1. tetragonal Sc2Ti2Sn2N (space group I4/mmm): DFT-r2SCAN occupation n_5p per Sn atom 3.3, EF-referenced center of mass of the occupied Sn 5p partial DOS -2.60 eV, occupation n_2p per N atom 4.2, EF-referenced center of mass of the occupied N 2p partial DOS -5.14 eV
2. La2BiNiO6 (space group P21/c): r2SCAN+U occupation n_5d per La atom 1.1, EF-referenced center of mass of the occupied La 5d partial DOS -3.73 eV, occupation n_4f per La atom 0.2, EF-referenced center of mass of the occupied La 4f partial DOS -2.86 eV, occupation n_6s per Bi atom 1.4, EF-referenced center of mass of the occupied Bi 6s partial DOS -8.90 eV